hybrid DFT (HSE06) run on dangling bond on a Si atom back-bonded to three Si, near the interface between SiO₂ and Si-strained Si₀.₇₅Ge₀.₂₅(001), 0.8 Å into the Si0.75Ge0.25 from interface 2, total charge 0, reaction: Si• + H2 → Si-H + H (remark: one path at one site in one model; an end point may not be fully relaxed; this method missed its lab check) finished: reaction energy from isolated reactants to isolated products = 1.17 eV
hybrid DFT (HSE06) run on tetragonal SrTiO₃, point defect Ir_Ti, charge 0, spin 1/2, about C1 symmetry, nucleus: O with 1 Ir at 1.96 Å, 1 Ti at 1.99 Å and 2 Sr at 2.67 Å, 1.96 Å from the atom with the most spin (remark: some of the distortion may be the host's own) finished: principal component of A(¹⁷O) with the smallest absolute value = 7.12 MHz, ¹⁷O principal hyperfine coupling constant (middle by magnitude) = 8.94 MHz, largest-magnitude principal value of the ¹⁷O hyperfine tensor = -32.9 MHz, core spin-polarisation contribution to A_iso(¹⁷O) = 10.6 MHz
RPBE//rev-vdW-DF2 run on the reaction CH3OH* → CH3O* + H* on Ru(10-15) precovered with 0.6 cymene per nm², 1.69 nm² cell, cymene: p-cymene (remark: the search may have missed a lower arrangement of the layer; the clean surface's cell may differ in width) finished: ΔE_a,app (covered − clean), with gas-phase reference states = 0.30 eV
DFT (r2SCAN) run on amorphous Ga2O3, Ga atom (bonded to 4 O; 2.94 Å from the defect) at interstitial H (charge -1; as a hydroxyl; nearest metals Ga at 2.4 Å, Ga at 2.5 Å, Ga at 2.7 Å, Ga at 2.7 Å and Ga at 2.8 Å) (remark: not checked against measurements; a learned potential made the glass; metals trap two of the electrons; without the cell's charged background, about 0.2 eV higher per unit of positive charge; with the core hole its sign may differ) finished: Ga 1s binding energy shift in the initial-state approximation, relative to the Ga mean in the pristine film = -0.41 eV, change in the atom's initial-state Ga 1s binding energy on introducing the defect = 0.15 eV
PBEsol ΔSCF on r²SCAN+rVV10 geometries run on bare GaN (101̄0) substrate, surface Ga atom (bonded to 3 N, and to Cl of the adsorbate; level with the adsorbate-free surface's top heavy atom; one of 2 alike) beside intact adsorbed ZrCl4, θ = 1.01 nm⁻² (remark: its lab check passed, but had no case like this) finished: XPS chemical shift of Ga 2p3/2 from the substrate component = 0.34 eV
DFT (r2SCAN) run on MoN in Pnma, point defect Be_Mo (remark: not checked against measurements; the perfect host can distort, which makes this less sure) finished: solution energy of Be relative to bulk Be and bulk Mo = 0.43 eV
B3LYP-D4/C-PCM run on second transition state in the aqueous cleavage of the Si-O bond of Si(CH2OH)(OH)2-OSiH3 (a cluster model of a low-k film or a silane's monolayer) by HF2⁻, 3 further explicit waters, etchant at 1 mol/L, associative path; at this point: Si-O breaks and H transfer finished: interatomic distance r(Si-O) for the bond to the departing group = 2.067 angstrom, magnitude of the imaginary frequency ν‡ = 163 1/cm
PBEsol on rescaled r²SCAN geometries run on Al₃Ir in P6₃/mmc, unsupported nanowire of diameter 0.82 nm with its axis along [0001], made, 27 atoms/cell, cell formula Al₂₀Ir₇ (remark: this method missed its lab check on elements' work functions; partly reconstructed from the ideal cut) finished: work function = 4.36 eV
DFT (r2SCAN) run on amorphous 1:2:1 indium-gallium-zinc oxide, 12 O atoms (those within 4 Å of the defect) at interstitial H (charge -1; as H on metal; nearest metals Ga at 1.6 Å, Ga at 1.8 Å, Ga at 2.8 Å, In at 3.0 Å and Ga at 3.2 Å) (remark: not checked against measurements; a learned potential made the glass; usually not the lowest form at this charge; without the cell's charged background, about 0.2 eV higher per unit of positive charge) finished: average initial-state O 1s BE shift vs. the same atoms in the defect-free cell = -0.18 eV
RPBE//r²SCAN+rVV10 run on fluorinated wurtzite ZnO(10-10), with 11.9 F per nm², ligand transfer F* + SiCl(CH3)3 → Cl* + SiF(CH3)3, which hands Cl to a top Zn atom (originally bonded to 4 F and 1 O), 1.34 nm² cell (remark: not checked against measurements; the surface is metastable, as it has a lower form) finished: relative energy of the most stable bound configuration found, referenced to the separated reactants = -0.38 eV, ΔE (most strongly bound state found → separated products) = -0.38 eV
rev-vdW-DF2 run on alpha-cristobalite SiO₂ (101) surface carrying 4.9 × 10¹⁴ single silanols/cm², band of the Si-O stretch of O bonded to Ru and Si (one mode per cell) at the reacting site before the step O-Ru(C5H5)* + H2O + H2O → O-Ru(OH)* + CpH + H2O (earlier: RuCp2 binds at O-H and loses Cp as CpH), lateral cell size 1.6 nm² finished: mean bond length ⟨r⟩ of the stretching bonds = 1.605 angstrom
LAK on r²SCAN geometries run on amorphous 1:3:2 indium-gallium-zinc oxide, O atom (bonded to 3 Ga and 1 Zn; 2.96 Å from the defect) at an O vacancy with one H 2.6 Å away (charge -1; as H on metal; the missing O was bonded to 1 Ga and 3 Zn; the metals nearest to the vacant site are Ga at 1.5 Å, Zn at 1.7 Å, Zn at 1.8 Å, Zn at 3.0 Å and Ga at 3.3 Å) (remark: such values missed their lab check; a learned potential made the glass; metals trap two of the electrons, and in HSE06 such forms are almost never as stable as charge +1) finished: ¹⁷O quadrupole coupling C_Q (eQV_zz/h) = 2.85 MHz
HISS run on Si dangling bond with three C neighbors and an added O atom near the polar 4H-SiC/SiO₂ interface in model 3, depth 0.7 Å in the 4H-SiC, SiO₂ on Si-face (0001), interface 1 (remark: one site in one model; a lower structure may be missing; the same calculation in HSE06 missed its lab check) finished: thermodynamic transition level ε(0/-1) relative to the 4H-SiC valence band maximum = 1.19 eV
hybrid DFT (HSE06) run on beta-Si3N4 in P63/m, B on Si's site next to C on Si's site, net spin 1 μB at charge -2 and 0 μB at charge -3 (remark: the pair isn't bound at some charges; such energies were too low in their lab check) finished: vertical absorption energy for exciting an electron from the defect at charge -3 to the conduction band = 3.62 eV, vertical emission energy for radiative hole capture at charge state -3 = 2.15 eV
r²SCAN+rVV10 run on clean bixbyite-type In₂O₃(111), etch step *In + *OH + HF(g) → *In-F + H2O(g) (HF turning OH into H2O; once the site has reacted with 1 HF), periodic slab with a lateral area of 1.78 nm² (remark: not checked against measurements; the barrier may be largely the molecule's release from another site) finished: E_a (from the adsorbed state) = 1.17 eV, transition-state energy minus the sum of the isolated reactant energies = -0.03 eV, transition-state energy relative to the adsorbed products = 0.55 eV
r²SCAN+rVV10 on rev-vdW-DF2 geometries run on clean (001) surface of monoclinic ZrO₂, ordered monolayer of the sulfonic acid C18H38O3S (R-SO3H → RSO3* + H*, R = octadecyl, H* on a surface anion), molecules packed at 2.48 per nm², 2 to a cell (remark: not checked against measurements; the surface may rebuild to a lower form; includes a rearrangement of the surface) finished: ΔE_rxn per molecule (vs uncoated surface + gas, negative if favourable) = -4.45 eV
rev-vdW-DF2 run on Si₂Cl₆ at Ni-terminated Ni₂Si(100) (δ phase, b < a < c axis convention) precovered by 1.9 PF₃ per nm², simulation cell of 1.05 nm² in the surface plane (remark: this method missed its lab check on clean surfaces) finished: binding energy to the surface (negative if bound) = -1.16 eV, ΔE_ads relative to the clean surface (positive = weaker adsorption) = -0.05 eV
optB88-vdW//rev-vdW-DF2 run on reaction Rh(hfac)(CO)2* + O* → Rh(CF3C(O)CC(CF3)O)(CO)2* + OH* on Rh(100), hfac: hexafluoroacetylacetonate (remark: the same calculation in rev-vdW-DF2 missed its lab check; the barrier may be too low, as DFT didn't follow the whole path) finished: barrier height from the separately adsorbed reactants = 1.23 eV
PBEsol on HSE06 geometries run on sapphire (Al₂O₃), Zn_Al–Ca_Al center, charge -1, spin 1/2, about C1 symmetry, nucleus: O with 3 Al at 1.85 to 1.97 Å, with the most spin finished: isotropic hyperfine parameter a for ¹⁷O = -41.5 MHz, uniaxial hyperfine constant b of the oxygen-17 nucleus (A∥ = a + 2b) = -65.0 MHz, oxygen-17 quadrupole coupling constant (QCC) = -5.53 MHz, Voronoi spin population of the atom = 0.405 electrons
r²SCAN ΔSCF run on zinc-blende AlAs in F-43m, Si on Al's site next to a vacancy of As, charge 0, atom: Al with 3 As at 2.47 to 2.52 Å, 2.1 Å from the defect (remark: such values missed their lab check, which had only other elements; one k-point can split like atoms by about 0.3 eV) finished: Al 2p core-level shift (CLS) referenced to the ideal bulk crystal = 0.04 eV, Al 2p BE shift due to initial-state effects, relative to the perfect lattice = 0.48 eV, screening contribution to the Al 2p binding-energy shift with respect to the pristine crystal = -0.44 eV
DFT (r2SCAN) run on Ag in Fm-3m, V migration by the vacancy mechanism, path: the lowest for long-range travel, on Ag's site, paired with a vacancy of Ag (remark: a rival form or path lies close; the same calculation in PBEsol missed its lab check) finished: ΔV_m (> 0 if the migration barrier rises under compression) = 2.8 Å3, rate of change of the diffusion barrier with equibiaxial tensile strain in the (111) plane, lowest value over orientations = -33 meV/%, strain derivative of the migration barrier for biaxial strain in the (111) plane (tensile positive), maximum over orientations = -7 meV/%, (∂E_m/∂ε)_min over orientations, uniaxial stress along [100], tension positive = -53 meV/%, maximum strain derivative of the migration barrier over orientations, uniaxial stress along [100] (tensile strain positive) = 22 meV/%
DFT (r2SCAN) run on P-4m2 Si₃Ge with 7.5×10²⁰ Tl atoms/cm³ occupying 2.08% of the Si positions, ordered alloy host, neutral dopants in a periodic supercell, site with 2 Si and 2 Ge neighbors, lattice fixed at undoped r2SCAN values, C_2v site, without spin-orbit coupling (remark: not checked against measurements) finished: calculated intrinsic band gap of the host material = 0.553 eV
hybrid DFT (HSE06) run on O vacancy close to the SiO₂/Al₀.₂₅Ga₀.₇₅N interface for the two polar orientations of Al₀.₂₅Ga₀.₇₅N, d = 1.0 Å into a-SiO₂ from the metal-polar (0001) Al₀.₂₅Ga₀.₇₅N interface (#1), site coordinated by 1 Al and 1 Si (remark: one site in one model) finished: net spin magnetic moment in charge state -2 = 0.00 μ_B, closest Si···Al approach across the vacancy at charge state -2 = 2.59 angstrom
harmonic transition-state theory on r²SCAN+rVV10//rev-vdW-DF2 run on the reaction SiClI* → SiI* + Cl* on Mo/Si-terminated tetragonal MoSi2(110) (remark: the same calculation in rev-vdW-DF2 missed its lab check on barriers) finished: log10 k_f(200 °C) in s⁻¹ = 8.3, log10 k_f(300 °C) in s⁻¹ = 9.1, log10 k_f(400 °C) in s⁻¹ = 9.6, log10 of the reverse reaction rate per site in s⁻¹ at unit coverages and 300 °C = 6.6
RPBE ΔSCF on r²SCAN+rVV10 geometries run on bare Pt(111), Cl atom (bonded to Si, and to Pt of the surface) of intact adsorbed SiMe3Cl, coverage 0.94 per nm² (remark: its lab check passed, but had no case like this; at best metastable, as a reacted form is lower) finished: Cl 2p3/2 BE (vs. E_F, one-point calibration to experiment) = 198.94 eV
binary-encounter-Bethe (BEB) theory on G0W0 levels//ωB97X-D3(BJ) run on gaseous SeF5, name: selenium pentafluoride (remark: this method missed its lab check) finished: peak total electron-impact ionisation cross-section = 8.85 Å²
LAK on r²SCAN geometries run on bulk InSb (F-43m) in which 1.56% of the antimony sites are occupied by selenium (impurity density 2.3×10²⁰ cm⁻³), ordered doping with neutral centers, lattice parameters constrained to undoped r2SCAN+rVV10 values, excluding spin-orbit coupling (remark: the same calculation in HSE06 missed its lab check) finished: calculated doping-induced band gap change between the host-like band edges = -0.077 eV
r²SCAN-D4//ωB97X-D3(BJ) run on gas-phase protolysis Pt(CH3)3Cp + PH3 → Pt(CH3)2(PH2)Cp + CH4 (remark: the same calculation in ωB97M-V missed its lab check on transition metals' reaction enthalpies) finished: heat of reaction ΔH at 298 K = -90.8 kJ/mol
r²SCAN ΔSCF run on wurtzite AlN in P63mc, Li on Al's site next to interstitial H, charge -1, atom: N with 1 H at 1.02 Å and 3 Al at 1.89 Å, 1.0 Å from the defect (remark: such values missed their lab check) finished: N 1s core-level shift (CLS) referenced to the ideal bulk crystal = 0.64 eV, N 1s BE shift due to initial-state effects, relative to the perfect lattice = 0.25 eV, screening contribution to the N 1s binding-energy shift with respect to the pristine crystal = 0.39 eV
DFT (r2SCAN) run on Ti_Si at the Σ9 (221)[11̄0] STGB in fluorite-structured CoSi₂, Si-site substitution at the loosest site, GB area per solute 1.27 nm² (remark: not checked against measurements) finished: ΔE_seg from a substitutional site in bulk CoSi₂ (negative = attractive) = -0.49 eV
DFT (PBEsol) run on Ru at the coincidence interface of Mo(110) with Ru(0001), Γ = 1/1.05 atoms/nm², 15:16 interface supercell, twisted by 24.7°, Ru lattice strained 3% and 0.9% (remark: not checked against measurements; an idealized interface, with no sites tried inside the Ru) finished: E_seg at the most favorable segregation site, relative to a substitutional site in bulk Mo (negative if bound) = -0.40 eV
rev-vdW-DF2//r²SCAN+rVV10 run on otherwise clean GaAs(001)-β2(2×4), reaction AsH2C(CH3)3(g) + CH3* → AsHC(CH3)3* + CH4(g) (exchange with a surface group; the molecule's H atom bonds to the surface group's C atom, and the rest of the molecule stays on the surface) at a surface Ga atom at the trench's edge, a neighbouring As bears H, 2.55 nm² cell (remark: not checked against measurements) finished: E_a from the adsorbed state = 1.44 eV, ΔE‡ measured from the infinitely separated reactants = 0.59 eV, barrier for the back reaction of the adsorbed products = 1.20 eV